Computed values

When intermetallic RbNa2 [P-3m1] is calculated with TPSS (remark: doubtful: it includes the strain energy of another functional's geometry), the alloy formation energy referenced to the Im-3m phases of rubidium and sodium is 52.02 meV per atom.